Q: What does HSE give for Ag4SeS (P4mm)?
A: The high-frequency relative permittivity is 6.86, the refractive index (RI) is 2.62, the refractive index anisotropy (Δn) is 0.235, the reflectivity below the band gap is 0.200 and the electronic polarizability αe is 22.3 Å³ per formula unit.